[SevenNet-l3i5 (machine-learned potential)] A-type Lu2O3: ΔE relative to Ia-3 = 93.13 meV/atom
[r²SCAN] In2O3 in Pbcn, #60: ΔE relative to Ia-3 = 38.93 meV/atom
[vdW-DF-cx] monoclinic Y2O3 in C2/m, #12: ΔE relative to Ia-3 = 7.27 meV/atom
[PBE] La2O3 in Pnma, #62: ΔE relative to Ia-3 = 105.3 meV/atom